{"formula": "In6Ni4Ca", "sg": "#121", "xc": "r2SCAN", "remark": "metallic, and in good metals electrons carry most of the heat", "bulk modulus divided by modulus of rigidity": 1.90, "compressional wave velocity [km/s]": 4.51, "shear wave velocity [km/s]": 2.51, "average acoustic velocity [km/s]": 2.79, "characteristic Debye temperature Θ [K]": 310, "κ_min [W/m·K]": 0.74}
{"formula": "PtS2", "sg": "R-3m", "xc": "r2SCAN+rVV10", "bulk modulus divided by modulus of rigidity": 1.83, "compressional wave velocity [km/s]": 3.40, "shear wave velocity [km/s]": 1.91, "average acoustic velocity [km/s]": 2.13, "characteristic Debye temperature Θ [K]": 234, "κ_min [W/m·K]": 0.55}
{"formula": "K2PO3F", "sg": "#62", "xc": "r2SCAN", "bulk modulus divided by modulus of rigidity": 2.16, "compressional wave velocity [km/s]": 4.50, "shear wave velocity [km/s]": 2.41, "average acoustic velocity [km/s]": 2.69, "characteristic Debye temperature Θ [K]": 317, "κ_min [W/m·K]": 0.81}
{"formula": "Ba2HfTiO6", "sg": "Fm-3m", "xc": "r2SCAN", "bulk modulus divided by modulus of rigidity": 1.58, "compressional wave velocity [km/s]": 6.68, "shear wave velocity [km/s]": 3.92, "average acoustic velocity [km/s]": 4.34, "characteristic Debye temperature Θ [K]": 542, "κ_min [W/m·K]": 1.4}